rhombohedral PbBi₈Sc₇Te₂₄ [R3m] by r2SCAN+rVV10 → formation energy -0.75 eV/atom
rhombohedral Th₅InAs₄ [R3̄m] by r²SCAN → formation energy -1.30 eV/atom
monoclinic Mn₂Fe₆GeAs₇ [Pm] by r²SCAN → formation energy -0.12 eV/atom
trigonal Ni₃GeSi₅ [P3̄m1] by r²SCAN → formation energy -0.30 eV/atom
trigonal Ti₁₃Nb₄O₄N₁₅ [P3̄m1] by GGA-PBEsol → formation energy -1.94 eV/atom
monoclinic Hf₁₁Ti₃₅AlSi [Pm] by r²SCAN → formation energy -0.01 eV/atom
triclinic Ga₂Al₂Ge₉SiO₂₆ [P1̄] by r2SCAN+rVV10 → formation energy -2.17 eV/atom
trigonal LuIn₃O₆ [P3̄] by r²SCAN → formation energy -2.32 eV/atom
cubic Co₂Zn₃ [P4₁32] by r²SCAN → formation energy -0.07 eV/atom
orthorhombic Ge₂S₃ [Pnma] by r2SCAN+rVV10 → formation energy -0.28 eV/atom
orthorhombic indium(II) sulfide by r2SCAN+rVV10 → formation energy -0.71 eV/atom [lab value: formation enthalpy = -33.6 kcal/mol (298 K, combustion calorimetry)]
rhombohedral Na(HNO₃)₃(NO₃) [R3] by r2SCAN+rVV10 → formation energy -0.62 eV/atom
rhombohedral AgSc₂Te₄ [R3̄m] by r²SCAN → formation energy -0.96 eV/atom
monoclinic CaCdP₂S₆ [C2] by r2SCAN+rVV10 → formation energy -0.87 eV/atom
hexagonal AlNbN₂ [P6₃/mmc] by HSEsol → formation energy -1.47 eV/atom
cubic TiPtSi [F4̄3m] by r²SCAN → formation energy -1.06 eV/atom
triclinic Cu₂InAlSeS₃ [P1] by r²SCAN → formation energy -0.77 eV/atom
hexagonal Mg₃Mo₄N₈ [P6₃/mmc] by r²SCAN → formation energy -0.85 eV/atom
orthorhombic CsCuAl₂Se₄ [Ima2] by HSEsol → formation energy -1.04 eV/atom
rhombohedral ZrTa₂Si₂C₂ [R3̄m] by r²SCAN → formation energy -0.52 eV/atom
cubic ordered CoGe₀.₂₅Si₁.₇₅ [Fd3̄m] by r²SCAN → formation energy -0.34 eV/atom
monoclinic MoZn₄In₈Sn₃Sb₁₅Te [Cm] by r2SCAN+rVV10 → formation energy -0.08 eV/atom
tetragonal Ba₂Sb [I4/mmm] by r2SCAN+rVV10 → formation energy -1.10 eV/atom
tetragonal trimanganese silicide [I4/mmm] by r2SCANh → formation energy -0.11 eV/atom [lab value: Mn3Si (Fm-3m): formation enthalpy = -103 kJ/mol (298 K)]